Simulation summary

When the etch step (*O)SiF3 + CHF3(g) → *OCHF2 + SiF4(g) (CHF3 breaking the last Si-O back bond; once the site has reacted with 2 HF) on α-cristobalite SiO2(101) with 4.9 F per nm² (1.63 nm² cell) is calculated with transition-state theory on HSE06-D3(BJ)//r²SCAN+rVV10 with a CCSD(T) cluster correction (remark: r2SCAN+rVV10 missed its lab check on barriers), the log10(r/s⁻¹) for barrier crossing per vacant site from the gas at 1 Torr and 25 °C is -45.1, the log10(r/s⁻¹) for barrier crossing per vacant site from the gas at 1 Torr and 250 °C is -25.4, the log10(r/s⁻¹) for barrier crossing per vacant site from the gas at 1 Torr and 600 °C is -14.7, the log₁₀[k(25 °C)/s⁻¹] for reaction from the adsorbed complex is -36.5 and the log₁₀[k(250 °C)/s⁻¹] for reaction from the adsorbed complex is -16.1. When an intermediate of the gas-phase insertion TiI4 + SiH2 → Ti(SiH2I)I3 (singlet, with both the old and the new bonds) is calculated with ωB97X-D3(BJ), the r_Ti–I (bond cleaved in the reaction) is 2.78 Å, the Mayer bond order of the Ti–I bond broken in the reaction is 0.62, the titanium–silicon distance for the bond that the reaction forms is 2.66 Å, the MBO(Ti–Si) for the bond formed during the reaction is 0.57, the silicon–iodine distance for the bond that the reaction forms is 2.55 Å and the MBO(Si–I) for the bond formed during the reaction is 0.85.